{"formula": "Co2FeIn", "sg": "Immm", "xc": "MACE-MPA-0 (machine-learned potential)", "bulk modulus B [GPa]": 170}
{"formula": "rhombohedral Cr9 Mo3 W1", "sg": "R3m", "xc": "PBEsol", "V/N [Å3/atom]": 12.7}
{"formula": "tetragonal Ir3 Pt1 Si4 Sr4", "sg": "I-42m", "xc": "optPBE-vdW", "remark": "doubtful: it includes the strain energy of another functional's geometry", "E_form [eV/atom]": -0.71}
{"formula": "Ba2Sr3Pd", "sg": "Immm", "case": "(100) surface, 8.8 Å film", "xc": "r2SCAN+SOC", "work function φ [eV]": 2.46}